Li₄HCl₃ (space group Pm3̄m) by GGA-PBE (remark: doubtful: the cell and its end members may not have kept one structure) → formation energy referenced to the Fm3̄m phases of LiCl and LiH 75.17 meV/atom
Li₄H₃Cl (space group Pm3̄m) by PET-OMAD-S (machine-learned potential) (remark: doubtful: the cell and its end members may not have kept one structure) → formation energy referenced to the Fm3̄m phases of LiCl and LiH 132.8 meV/atom